Calculated properties

VNi2Si2 (space group I4/mmm) | N12 | N(E) within ~0.2 eV of E_F: 0.691 states/eV per atom | spin polarisation near the Fermi level: -4.49 % | highest spin magnetic moment among all atomic sites: 0.549 μB
Al2Mo3Nb2Ta (space group C2, monoclinic) | rVV10 | N(E) within ~0.2 eV of E_F: 0.951 states/eV per atom
Pt2Ge (space group I4/mmm, tetragonal), with the lattice vectors of Pt2Si | rev-vdW-DF2 | N(E) within ~0.2 eV of E_F: 0.253 states/eV per atom | average Fermi velocity: 10.42 10⁵ m/s
W2CSi (space group Imm2, orthorhombic) | r²SCAN+rVV10+SOC | N(E) within ~0.2 eV of E_F: 0.224 states/eV per atom | average Fermi velocity: 4.671 10⁵ m/s
AuMnTiHf (space group P4mm, tetragonal) | vdW-DF-cx | N(E) within ~0.2 eV of E_F: 0.798 states/eV per atom | average Fermi velocity: 3.423 10⁵ m/s
Ga2InN2As (space group P3m1, trigonal), pressurized to 15 GPa | HSE06 hybrid DFT | N(E) within ~0.2 eV of E_F: 0.063 states/eV per atom
Nb2Ti2C3 (space group I4/mmm, tetragonal), with the lattice vectors of Ti2W2C3 | r2SCAN meta-GGA | N(E) within ~0.2 eV of E_F: 0.527 states/eV per atom
GaCo2Y3 (space group P4/mmm, tetragonal) | HLE17 | N(E) within ~0.2 eV of E_F: 0.538 states/eV per atom | spin polarisation near the Fermi level: -4.88 % | highest spin magnetic moment among all atomic sites: 1.532 μB
SnSe3 (space group P4/mmm, tetragonal) | DFT-LDA (remark: doubtful) | N(E) within ~0.2 eV of E_F: 0.518 states/eV per atom | average Fermi velocity: 9.360 10⁵ m/s
PbHgAg2S2TeSe (space group P1, triclinic) | GGA-PBEsol | N(E) within ~0.2 eV of E_F: 0.267 states/eV per atom
Ni5Co (space group P4/mmm, tetragonal), +1.6% strain along the [110] axis, no transverse cell relaxation | r²SCAN+rVV10 | N(E) within ~0.2 eV of E_F: 1.080 states/eV per atom | spin polarisation near the Fermi level: -75.45 % | highest spin magnetic moment among all atomic sites: 1.996 μB
Mo4Ti (space group R-3m, rhombohedral) | HSE06 hybrid DFT | N(E) within ~0.2 eV of E_F: 0.403 states/eV per atom
LiBC (space group P-6m2, hexagonal) | r2SCAN meta-GGA | N(E) within ~0.2 eV of E_F: 0.037 states/eV per atom
InAgZr2 (space group Cmmm, orthorhombic) | AM05 | N(E) within ~0.2 eV of E_F: 0.892 states/eV per atom | average Fermi velocity: 4.398 10⁵ m/s
Rh3Ca2As (space group R-3m, rhombohedral), -0.5% equibiaxial strain in (0001) | mBEEF | N(E) within ~0.2 eV of E_F: 0.471 states/eV per atom | total energy per atom referenced to zero strain: 0.746 meV per atom | average in-plane normal stress (+ tensile, − compressive): -1.139 GPa
PtAuZn (space group I4mm) | HISS | N(E) within ~0.2 eV of E_F: 0.207 states/eV per atom | average Fermi velocity: 12.82 10⁵ m/s
Pd3S2 (space group R32) | DFT-LDA | N(E) within ~0.2 eV of E_F: 0.329 states/eV per atom | ħω_p (directional average): 3.149 eV | unscreened plasma energy in the basal plane: 3.083 eV | Drude plasma frequency for light polarized along c: 3.277 eV | directionally averaged resistivity–mean free path product: 22.55 10⁻¹⁶ Ω m² | ab-plane ρ × λ: 22.91 10⁻¹⁶ Ω m²
TaNi6Sb (space group Cmmm, orthorhombic) | r2SCAN meta-GGA | N(E) within ~0.2 eV of E_F: 0.516 states/eV per atom
Cu2Ca (space group Imma, orthorhombic) | optB88-vdW | N(E) within ~0.2 eV of E_F: 0.381 states/eV per atom
bcc Ba | OFR2 | N(E) within ~0.2 eV of E_F: 1.310 states/eV per atom | average Fermi velocity: 3.752 10⁵ m/s
WRbF6 (space group R-3, rhombohedral) | GGA-PBEsol (remark: doubtful: the cells may be in different spin or electronic states, so their differences needn't come from the stated change) | N(E) within ~0.2 eV of E_F: 1.963 states/eV per atom
Ni2B (space group I4/mcm, tetragonal), +2% equibiaxial strain in (001) | WC | N(E) within ~0.2 eV of E_F: 0.671 states/eV per atom
NiAs-type IrSn (space group P63/mmc), +0.5% biaxial strain in the (11-20) plane | HSE06 hybrid DFT | N(E) within ~0.2 eV of E_F: 0.288 states/eV per atom | average Fermi velocity: 10.56 10⁵ m/s | total energy per atom referenced to zero strain: 0.630 meV per atom | average in-plane normal stress (+ tensile, − compressive): 1.097 GPa
Ge9C (space group R3m, rhombohedral), +1.6% uniaxial deformation along [0001] | GFN1-xTB (tight binding) | N(E) within ~0.2 eV of E_F: 0.120 states/eV per atom | total energy per atom referenced to zero strain: 1.933 meV per atom | uniaxial stress σ (positive in tension): 1.811 GPa
Bi2Ni (space group C2/m, monoclinic), pressurized to 1 GPa | WC | N(E) within ~0.2 eV of E_F: 0.452 states/eV per atom
Sn2CSi (space group C2, monoclinic) | rev-vdW-DF2 | N(E) within ~0.2 eV of E_F: 0.306 states/eV per atom
HfAu2 (space group I4/mmm), on the lattice of TiAu2 | GGA-PBEsol | N(E) within ~0.2 eV of E_F: 0.411 states/eV per atom | average Fermi velocity: 2.997 10⁵ m/s
Nb3ZrC2P2 (space group P3m1, trigonal), with the lattice vectors of TiNb3C2P2 | r²SCAN+SOC | N(E) within ~0.2 eV of E_F: 0.231 states/eV per atom
AgCuBi (space group I4mm) | DFT-LDA | N(E) within ~0.2 eV of E_F: 0.274 states/eV per atom | average Fermi velocity: 11.27 10⁵ m/s
CuCo2Nb (space group Fm-3m, cubic), -1.5% equibiaxial strain in (001) | DFT-LDA | N(E) within ~0.2 eV of E_F: 0.353 states/eV per atom | average Fermi velocity: 3.770 10⁵ m/s | total energy per atom referenced to zero strain: 0.217 meV per atom | average in-plane normal stress (+ tensile, − compressive): -0.041 GPa
Ag4PdSr (space group P-6m2, hexagonal) | r2SCAN meta-GGA | N(E) within ~0.2 eV of E_F: 0.289 states/eV per atom
Au4PtBa (space group Cmmm, orthorhombic), pressurized to 1 GPa | GGA-PBEsol | N(E) within ~0.2 eV of E_F: 0.284 states/eV per atom